First-principles data

* hydroxylated α-cristobalite SiO2(101) (single silanols, 4.9 OH/nm²), W atom (in Cl3HW; bonded to H and 3 Cl, and to 2 O of the surface) of the adsorbed product of the step O-WCl4* + AlHMe2 → O-WHCl3* + AlMe2Cl (earlier: WCl5 binds at O-H and loses Cl as HCl), surface coverage 0.61 nm⁻²: r²SCAN+rVV10 (remark: the product may have lower forms) length of the W–H bond 1.67 Å, min. W-Cl bond distance 2.27 Å, W-Cl bond length (max) 2.35 Å, shortest W–O_surf bond distance 1.85 Å, max. W-O bond length (adsorbate-substrate) 2.52 Å, vertical position with respect to the top non-H surface atom prior to adsorption 1.3 Å
* clean Ru(0001), band of the umbrella of CH3 bonded to Si (one mode per cell) at the reacting site after the step SiHMe3 → SiMe3* + H*, computational cell 1.0 nm² in area: GGA-PBEsol (remark: not checked against measurements; the product may have lower forms) IR intensity per cell with the field normal to the surface 2.1 km/mol
* amorphous InGaZnO_x (In/Ga/Zn molar ratio 2/1/3), Zn atom (bonded to 4 O; 3.60 Å from the defect) at an O vacancy holding one H (charge -1; as H on metal; the missing O was bonded to 3 In and 1 Zn; nearest metals In at 2.0 Å, Zn at 2.4 Å, In at 2.4 Å, In at 2.5 Å and Zn at 2.9 Å): r2SCAN meta-GGA (remark: such values missed their lab check; a learned potential made the glass; metals trap two of the electrons, and in HSE06 such forms are almost never as stable as charge +1; includes a lasting rearrangement of the glass; the sign means little, as η is near 1) electric quadrupole interaction constant C_Q(⁶⁷Zn) 18.0 MHz, quadrupolar asymmetry parameter η_Q 1
* Pca2₁ Hf0.5Zr0.5O2 with 6.25% Sc on cation sites and 3.12% H on anion sites, zero stress, one Hf15Zr15Sc2O62H2 special quasirandom structure (SQS): DFT-LDA (remark: not checked against measurements) mean high-frequency relative permittivity 5.34
* SiH3 adsorbed on Ir(211) with an F precoverage of 12.8 nm⁻², slab area 1.09 × 10⁻¹⁴ cm² per cell: rev-vdW-DF2 (remark: the layer rearranges into a higher form than its reference, and a lower one may exist; a pose with a barely broken bond is lower; an adsorbed state may be short-lived) net adsorbate charge (Bader partitioning of the electron density) 1.24 e, Δφ on adsorption -0.70 eV, highest harmonic wavenumber of the adsorbate 2214 cm⁻¹
* lanthanum-doped tetragonal Hf0.5Zr0.5O2 (space group P42/nmc) with La on 12.5% of its cation sites and compensating vacancies on 3.12% of its O sites, in-plane lattice fixed to the polar phase's (001) plane at 0% biaxial strain, most stable orientation of this phase, one Hf14Zr14La4O62 special quasirandom structure: r²SCAN+rVV10 (remark: the tetragonal cell is distorted, and is tetragonal only on average) mean in-plane stress (tensile positive) 1.8 GPa
* gaseous TiEt, name: ethyltitanium: G0W0@ωB97X-D3(BJ)//ωB97X-D3(BJ) (remark: not checked against measurements) binding energy of occupied level 1 counted down from the HOMO, degenerate levels counted once 6.4 eV, binding energy of occupied level 2 counted down from the HOMO, degenerate levels counted once 7.1 eV, binding energy of occupied level 3 counted down from the HOMO, degenerate levels counted once 8.3 eV, binding energy of occupied level 4 counted down from the HOMO, degenerate levels counted once 8.5 eV, binding energy of occupied level 5 counted down from the HOMO, degenerate levels counted once 11.9 eV, binding energy of occupied level 6 counted down from the HOMO, degenerate levels counted once 12.2 eV
* glassy Ga2O3, Ga atom (bonded to 5 O at 1.86 to 2.01 Å), quenched sample no. 7, free of defects: r²SCAN with semicore states (remark: such values missed their lab check; a learned potential made the glass) nuclear quadrupole coupling constant C_Q of ⁷¹Ga -7.4 MHz
* polar o-HfO2 co-doped on the cation sublattice with Y (6.25%) and V (6.25%), stress-free, one Hf28Y2V2O64 SQS, most favourable unconstrained ferroelectric reversal path identified in a cell of 32 f.u.: r²SCAN+rVV10 (remark: not checked against measurements; the saddle is unconfirmed) ΔE_sw (switching barrier) 15.0 meV per formula unit
* the reaction SiCl2I* → SiClI* + Cl* on Mo/Si-terminated tetragonal MoSi2(110): r²SCAN+rVV10//rev-vdW-DF2 (remark: not checked against measurements) reaction energy with each species adsorbed separately -0.16 eV
* aqueous conversion of [TeF2(OH)3]⁻ (distorted square pyramidal, singlet) to [TeOF2(OH)]⁻ (seesaw, singlet), mass-balanced with liquid-phase water: PBE0-D3(BJ)/SMD//B3LYP-D4 with no outer waters (remark: not checked against measurements) standard ΔG at 25 °C -19.7 kJ mol⁻¹
* hydroxyl-terminated bixbyite In2O3(111) with 3.4 bridging OH groups per square nanometer, C atom (in C4H10Ga; bonded to 2 H, C and Ga; C-C 1.53 Å, C-Ga 1.98 Å) of the adsorbed product of the step O-H* + GaEt3 → O-GaEt2* + C2H6, surface coverage 0.56 nm⁻²: r²SCAN ΔSCF on r²SCAN+rVV10 geometries (remark: its lab check passed, but had no case like this; the product may have lower forms) binding energy E_b of the carbon 1s level with respect to the vacuum level of the surface without adsorbates (calibrated to one measured line) 288.27 eV